First-principles data

Q: What does GGA-PBEsol give for Pd grain-boundary diffusion in the Σ = 11 (113)[11̄0] symmetric tilt GB of FCC Cu (remark: the same calculation in r2SCAN missed its lab check)?
A: The ΔE_seg (reference: most stable solute site in bulk Cu, negative = segregation favored) is -0.12 eV.